{"formula": "gas-phase electron–BHFCl collision process yielding the BFCl⁺ fragment ion, a neutral H atom and 2 free electrons", "xc": "CCSD(T)//ωB97X-D3(BJ)", "remark": "not checked against measurements", "thermochemical threshold E_th(0 K) [eV]": 12.39}
{"formula": "dissociative electron attachment to gas-phase CrOBr yielding Br⁻ and CrO", "xc": "CCSD(T)//ωB97X-D3(BJ)", "remark": "not checked against measurements; some of this molecule's thresholds have a large triples correction", "thermochemical threshold E_th(0 K) [eV]": 0.60}